Computed values

compound, space group, system, theory, remark, result
ScHfPt4Si2, "Amm2, No. 38", "neutral antisite silicon on the platinum sublattice (Si_Pt) (site 1 of 2), pure-element reservoirs, 32-atom supercell", r²SCAN+SOC, doubtful: it includes the strain energy of another functional's geometry, formation energy 2.08 eV
CaMgLa2, P4/mmm, "(110) surface, 5.7 Å film", WC, doubtful: it includes the strain energy of another functional's geometry, specific surface energy 0.81 J m⁻²